KAg2SbS4 in I-42m by r2SCAN => density-of-states mass of the electrons 0.27 mₑ, electron mass in the lightest direction 0.27 mₑ, electron mass in the heaviest direction 0.32 mₑ, electrons' distance to the next band at their edge 2.23 eV, density-of-states mass of the holes 0.67 mₑ, hole mass in the lightest direction 0.59 mₑ
CsPd4Si4 in No. 87 by r²SCAN+rVV10 => formation energy -0.46 eV/atom
Na5Br2Cl3 in R-3m by r2SCAN => volume 23.7 Å³/atom
CdSiP2 in Pca21 by r²SCAN+rVV10 => computed band gap 1.74 eV; vs observed: CdSiP2 (chalcopyrite, I-42d): band gap = 2.2 eV (0 K)
C2MgN2S2 in No. 12 by HSE06, on the structure from r²SCAN, of the electrons alone, at long wavelengths => birefringence in HSE06 0.409, refractive index in HSE06 1.736
PbHgSnTe3 in R3m by r²SCAN+rVV10 => static dielectric constant 46.5
Li2Sb in No. 63 by r²SCAN+rVV10 => density 3.82 g/cm³, energy above competing phases 42 meV/atom, cohesive energy 2.63 eV/atom, states at Fermi level 0.17 per eV per atom; vs observed: Li2Sb (Mg2Ga type, P-62c): density = 3.79 g/cm³ (directly measured density)
RhPS in P213 by r2SCAN => density 6.06 g/cm³, energy above competing phases 17 meV/atom, cohesive energy 4.78 eV/atom; vs observed: RhPS (pyrite type): density = 6.14 g/cm³ (298 K, X-ray density)
Ag3MgY4 in No. 229 by anisotropic Eliashberg theory in PBEsol => superconducting temperature by anisotropic Eliashberg theory 0.3 K
SrY2O4 in Pnma by r2SCAN (remark: without LO-TO splitting) => highest zone-center phonon frequency 617 cm-1
NaNbO2 in No. 194 by HSE06 => formation energy -2.32 eV/atom
LiTe3 in No. 166, no spin by r2SCAN => density 5.73 g/cm³, cohesive energy 2.30 eV/atom, states at Fermi level 0.748 per eV per atom; vs observed: LiTe3 (trigonal, P-3c1): density = 5.53 g/cm³ (X-ray density)
Ca3ErGa2 in No. 11 by r2SCAN => density 4.26 g/cm³, energy above competing phases 31 meV/atom, states at Fermi level 0.72 per eV per atom
Ca2N4WZn in No. 11 by r2SCAN => formation energy -1.01 eV/atom
Ba2HfO6Pb in No. 148 by HSE06 => computed least direct gap 3.92 eV
BiPoI in P3m1 by r²SCAN, of the electrons alone, at long wavelengths => birefringence 0.724, refractive index 3.550
B2LaPd6 in No. 191 by r2SCAN => volume 16.6 Å³/atom
ErGaZn in No. 186 by PBEsol => mean linear thermal expansion at 300 K in the full quasi-harmonic approximation by PBEsol 14.0 10⁻⁶/K, share of the other modes' expansion at 300 K that stiffening modes cancel, by PBEsol 0.0 %, mismatch with 21 × 10⁻⁶/K of the mean linear thermal expansion at 300 K by PBEsol 7.9 10⁻⁶/K
AlSe2Tl in No. 140 by r2SCAN => mean electron effective mass 0.30 m_e
LiGaCl4 in I-4 by HSE06 => computed band gap 6.18 eV
F7GaPb2 in No. 225 by r2SCAN => electronic permittivity 5.19, lowest optical vibration at Γ -200 cm⁻¹, highest vibration at Γ, with the longitudinal shift 618 cm⁻¹
Sb2Te3 in No. 160, start: HSE06 by G₀W₀@HSE06 => least direct gap by G0W0 from HSE06 0.16 eV, excess of the least direct gap over the band gap by G0W0 from HSE06 0.00 eV
Br4CuRh in No. 10 by r²SCAN+rVV10 => volume 23.3 Å³/atom
As2Pd2Sr in No. 123 by r2SCAN => volume 20.2 Å³/atom